Simulation summary

formula & symmetry & case & method & result \\
\hline
KMnAs3O9 & P-6c2, No. 188 & - & PBE+U & magnetic moment 0.0 μB/atom \\
GaBAsSb & R3m, No. 160 & under an applied pressure of 1 GPa & r2SCAN meta-GGA & density of states within about 0.2 eV of the Fermi level 0.341 states/eV per atom; mean Fermi velocity 9.326 10⁵ m/s \\